Simulation summary

Ni3Sb2As2 (P21/c), (010) surface, 12.7 Å film / r²SCAN+rVV10 / vacuum work function: 4.86 eV
Pt8Al, (100)-cut slab, ~8 Å thick ({110} of the parent cubic lattice), outermost Pt replaced by Cu / HSE / vacuum work function: 4.38 eV
Rb2TcBr2I4 (C2/m), (001) surface, 18.9 Å film / HSE (remark: doubtful: a label or description may not fit the structure that was computed) / vacuum work function: 5.66 eV
tetragonal MnFe2Pt (I4/mmm), (100) face, 3.6 Å thick / r²SCAN (remark: not the ground state) / vacuum work function: 4.24 eV
CaMgAu2 (R-3m), (11-20) surface, 4.7 Å film / r²SCAN+SOC / vacuum work function: 2.99 eV
orthorhombic Au6Cu5 (Immm), (001) face, 17.8 Å thick / HSE / vacuum work function: 4.84 eV
Hf2TiIrO8 (Cmm2), (010) surface, 10.1 Å film / GGA-PBEsol / vacuum work function: 5.55 eV
orthorhombic NbWMo4 (Cmm2), (010) face, 4.5 Å thick / HSE / vacuum work function: 4.55 eV
Ti2Sn3SSe9 (Cm), sheet, 2 layers / SG4 / vacuum work function: 5.70 eV
Sr4Sb2N (I4/mmm), (100) surface, 12.6 Å film / r²SCAN / vacuum work function: 3.46 eV
orthorhombic YCu2Zn (Pnma), (100) face, 10.2 Å thick / HSE12+SOC / vacuum work function: 4.04 eV
V2Pd5 (C2/c), (001) surface, 10.4 Å film / TASK (remark: doubtful) / vacuum work function: 3.92 eV
orthorhombic Zr2InAl (Pmmm), (110) face, 10.0 Å thick / PBEsol+SOC / vacuum work function: 4.17 eV
BaAg3In, (100)-cut slab, ≈8 Å thick, Ag → Zn substitution at the outermost Ag sites / HSE / vacuum work function: 3.35 eV
Pt2PdIn4, (10-11)-cut slab, slab thickness of about 7 Å, surface indexed in the ordered cell / GGA-PBEsol / vacuum work function: 4.27 eV
Ta2Nb2Ru (I4/mmm), (110) surface, 9.0 Å film / r²SCAN / vacuum work function: 4.51 eV